DFT results

According to MS0, tetragonal PuIn3 (P4/mmm) (remark: not the ground state) has an electronic density of states near the Fermi level (within about 0.4 eV) of 1.956 states/eV per atom and a maximum site-projected spin moment of 5.336 μB.
According to PET-OMat-S (machine-learned potential), monoclinic Cs2PbCl4 (C2/m) has a formation energy per atom of -1.8 eV atom⁻¹.
At the r2SCAN+D4 level, triclinic C12H14N4O6Zn (P-1) (at 2 GPa) shows a calculated Eg^dir of 2.717 eV.
At the SevenNet-0 (machine-learned potential) level, tetragonal Zr3NbFe2 (P4/mmm) shows a formation energy per atom of -0.1 eV atom⁻¹.
At the HSE level, tetragonal Ba2Sc2O5 (P4/mmm) (at 9 GPa) shows a volume of 15 Å³/atom.
Experiment gives Ti (fcc, Fm-3m) a = 4.02 Å (film, nanostructure, nanocrystalline, initial growth stage, ion-beam sputtered). Experiment gives Ti (α, hexagonal, P63/mmc) a density of 4.5 g/cm³. At the r²SCAN level, Ti (Fm-3m) shows a density of 4.574 g/cm³, a mean distance to the closest neighbouring atom of 2.907 Å, a cell parameter a of 4.112 Å and an avg. NN distance at the Ti site (12 neighbors) of 2.907 Å.
According to PBEsol+D3, tetragonal SrAg2S2 (I4/mmm) has an arithmetic mean of the Voigt and Reuss shear moduli of 28.46 GPa, an E_VRH of 76.26 GPa, an elastic stiffness constant C11 of 133.9 GPa, an elastic stiffness constant C12 of 52.49 GPa and an elastic stiffness constant C13 of 49.95 GPa.
At the HSE level, MgRuO4 (I41/a) shows a maximum site-projected spin moment of 1.180 μB.